With optB88-vdW//rev-vdW-DF2, we obtain for the surface reaction CH₃N* → CH₃* + N* over θ-CuAl₂(101) (Al/Cu termination) (remark: not checked against measurements; the surface itself rearranges) a ΔrE for separately adsorbed species of -0.51 eV.
Calculations on the etch step *NiBr + *Br → NiBr2(g) (the Ni is an adatom, and takes Br from the terrace) on Ni(111) with 1.2 Br/nm² on the terrace (0.83 nm² supercell) with RPBE//r²SCAN+rVV10 (remark: not checked against measurements; the open-shell product is less sure) yield a ΔE to the separated products of 1.82 eV and an E_des of the gaseous product of 1.93 eV.
With rev-vdW-DF2, we obtain for cleavage of chlorine from surface-bound Al(C₂H₅)₃Cl, with Al(C₂H₅)₃ and Cl both staying adsorbed, on NiAl(100) terminated by aluminum (remark: this method puts whole depositions too far uphill) a ΔrE for separately adsorbed species of -0.11 eV.
With RPBE//rev-vdW-DF2, we obtain for the surface reaction HCOOH_ads → COOH_ads + H_ads on Ru(0001) with 9.8 × 10¹⁴ cm⁻² of preadsorbed O (supercell area of 1.02 nm²) (remark: not checked against measurements) a ΔrE for separately adsorbed species of 0.33 eV.
Calculations on the reaction In-O + HCl → In-Cl + H-O of one molecule with one In-O bond in InGaZnO₄ glass (at one typical 2.2 Å bond of the attacked InO5 unit, leaving-group O attached to 2 Zn and 2 In, its other bonds at 103°, 104° and 105° to this one) with rev-vdW-DF2 on r²SCAN+rVV10 geometries (remark: the same calculation in r2SCAN+rVV10 missed its lab check on reaction energies; a learned potential made the glass; other bonds change too; the search is unsure in glasses with a metal; the molecule falls apart with no barrier) yield a reaction energy relative to the gas-phase molecule and the pristine glass (negative = exothermic) of 1.05 eV.
With HSE06-D3(BJ)//r²SCAN+rVV10, we obtain for the reaction SiHCl* → SiCl* + H* (decomposition of an adsorbed fragment; the group's H moves to a surface Ge atom that is bonded to its site) bridging neighbouring atoms of two dimers in one row (Si and Si) on otherwise clean pseudomorphic Si₀.₅Ge₀.₅(001)-2×1 on Si (−2.0% in-plane strain) (2.36 nm² supercell) (remark: not checked against measurements; one random arrangement of the alloy; the reference surface relaxed to a lower form) a ΔrE of 0.33 eV and a reaction energy for forming the product at the most favourable site found of -0.06 eV.
With rev-vdW-DF2, we obtain for the reaction CCCHO* + O* → CCCO* + OH* on Rh(100) (remark: not checked against measurements) a ΔrE for separately adsorbed species of 0.08 eV.
Calculations on the reaction Al(N(CH3)2)(Me-amd)* → Al(N(CH3)2)* + Me-amd* on Al-terminated Ni2Al3(10-11) (Me-amd: N,N'-dimethylacetamidinate) with RPBE//rev-vdW-DF2 (remark: this method puts whole depositions too far uphill) yield a ΔrE for separately adsorbed species of -0.36 eV.
Calculations on the reaction Al(C2H5)(acac)* → Al(C2H5)* + acac* on Al/Cu-terminated η2-CuAl(001) (axes b < c < a) (acac: acetylacetonate) with RPBE//rev-vdW-DF2 (remark: this method puts whole depositions too far uphill) yield a ΔrE for separately adsorbed species of 0.59 eV.
Calculations on the reaction Ge-Ge + H2O → Ge-OH + H-Ge of one molecule with one Ge-Ge bond in GeSe glass (one typical bond, r = 2.47 Å, attacked Ge with CN_Se = 2 and CN_Ge = 2, leaving Ge with CN_Se = 2 and CN_Ge = 2, leaving-atom angles to the bond 91°/102°/151°) with r²SCAN on r²SCAN+rVV10 geometries (remark: the same calculation in r2SCAN+rVV10 missed its lab check on reaction energies; a learned potential made the glass) yield a reaction energy relative to the gas-phase molecule and the pristine glass (negative = exothermic) of 1.45 eV.
With optB88-vdW//rev-vdW-DF2, we obtain for the reaction SiI2N(CH3)2* → N(CH3)2* + SiI2* on Si-terminated HfSi(210) (axes b < c < a) (remark: not checked against measurements) a ΔrE for separately adsorbed species of 0.17 eV.
With RPBE//rev-vdW-DF2, we obtain for the dissociation of adsorbed CHOH into adsorbed HCO and H on Si/Ti-terminated C54 TiSi₂(131) (a < b < c setting) (remark: not checked against measurements) a ΔrE for separately adsorbed species of -0.74 eV.